First-principles data

DFT-r2SCAN run on AgWSbO6 in P-31c finished: slope of E_g versus pressure = -73.7 meV/GPa, calculated V(dE_g/dV) = 4.23 eV, calculated change in the smallest direct energy gap per unit volumetric strain = 3.66 eV, inverse volume compressibility = 57.3 GPa
DFT-r2SCAN run on BaRuIrO6 in P312 finished: slope of E_g versus pressure = -6.2 meV/GPa, calculated V(dE_g/dV) = 0.53 eV, calculated change in the smallest direct energy gap per unit volumetric strain = 0.13 eV, d ln M/d ln V = 0.47, inverse volume compressibility = 85.4 GPa
r2SCAN+rVV10 run on C14H8N2O2 in P21/c finished: slope of E_g versus pressure = -90.2 meV/GPa, calculated V(dE_g/dV) = 1.12 eV, calculated change in the smallest direct energy gap per unit volumetric strain = 0.79 eV, inverse volume compressibility = 12.4 GPa
r2SCAN+rVV10 run on Na2TeBr6 in R-3 finished: slope of E_g versus pressure = -96.3 meV/GPa, calculated V(dE_g/dV) = 1.30 eV, calculated change in the smallest direct energy gap per unit volumetric strain = 0.83 eV, inverse volume compressibility = 13.5 GPa
r2SCAN+U run on double perovskite Sr2CoNbO6 in Fm-3m finished: slope of E_g versus pressure = 17.4 meV/GPa, calculated V(dE_g/dV) = -3.26 eV, calculated change in the smallest direct energy gap per unit volumetric strain = -3.31 eV, inverse volume compressibility = 188 GPa
DFT-r2SCAN run on MgSiF6 in R-3 finished: slope of E_g versus pressure = 188 meV/GPa, calculated V(dE_g/dV) = -5.26 eV, calculated change in the smallest direct energy gap per unit volumetric strain = -5.26 eV, inverse volume compressibility = 28.0 GPa
r2SCAN+rVV10 run on C13H10CdFNO5 in P-1 finished: slope of E_g versus pressure = -132 meV/GPa, calculated V(dE_g/dV) = 1.74 eV, calculated change in the smallest direct energy gap per unit volumetric strain = 1.69 eV, inverse volume compressibility = 13.2 GPa
DFT-r2SCAN run on ScSe2 in C2/m finished: slope of E_g versus pressure = -5.7 meV/GPa, calculated V(dE_g/dV) = 0.38 eV, calculated change in the smallest direct energy gap per unit volumetric strain = 0.27 eV, inverse volume compressibility = 66.3 GPa
DFT-r2SCAN run on Sr2LaBiO6 in R-3 finished: slope of E_g versus pressure = 53.4 meV/GPa, calculated V(dE_g/dV) = -5.76 eV, calculated change in the smallest direct energy gap per unit volumetric strain = -6.72 eV, inverse volume compressibility = 108 GPa
DFT-r2SCAN run on RbNdO2 in R-3m (remark: 4f levels left out) finished: slope of E_g versus pressure = 3.4 meV/GPa, calculated V(dE_g/dV) = -0.26 eV, calculated change in the smallest direct energy gap per unit volumetric strain = 0.66 eV, inverse volume compressibility = 75.8 GPa
r2SCAN+rVV10 run on C6H7NO3 in P21/m finished: slope of E_g versus pressure = -161 meV/GPa, calculated V(dE_g/dV) = 2.31 eV, calculated change in the smallest direct energy gap per unit volumetric strain = 2.04 eV, inverse volume compressibility = 14.3 GPa
DFT-r2SCAN run on YSbO4 in P-1 finished: slope of E_g versus pressure = 37.4 meV/GPa, calculated V(dE_g/dV) = -5.84 eV, calculated change in the smallest direct energy gap per unit volumetric strain = -6.05 eV, inverse volume compressibility = 156 GPa